We ran SevenNet-l3i5 (machine-learned potential) on GdPtHgCd (F-43m) and found that its E_form is -0.56 eV atom⁻¹. We ran r2SCAN meta-GGA on Ir6GeSi2 (P-6) and found that its E_form is -0.24 eV atom⁻¹.